Q: What does GGA-PBE give for Pu2MgRu in I4/mmm?
A: The ρ is 11.68 g/cc, the energy relative to the most stable decomposition products is 219 meV per atom, the cohesion energy is 3.62 eV per atom and the density of states at the Fermi level is 2.33 per eV per atom.

Q: What does r²SCAN give for Na2SrAl4Si4O16 in Iba2?
A: The ρ is 2.91 g/cc, the energy relative to the most stable decomposition products is -13 meV per atom and the cohesion energy is 6.18 eV per atom.
In the lab, it shows a density of 2.943 g/cm³ (stronalsite, minor Ba present, X-ray cell).